First-principles data

compound	space group	method	remark	B/G ratio	longitudinal sound velocity vL [km s⁻¹]	transverse acoustic velocity [km s⁻¹]	average acoustic velocity [km s⁻¹]	θ_Debye [K]	minimum lattice thermal conductivity κ_min [W/m-K]
Rh₆Y₅Zr	No. 71	DFT-r2SCAN	metallic, and in good metals electrons carry most of the heat	3.75	4.53	2.01	2.27	251	0.66